Computed values

NiAs-type MgTe in P6₃/mmc by LDA (VWN) → calculated VBM–CBM gap 0.77 eV [expt.: MgTe (phase not stated): band gap = 3.49 eV]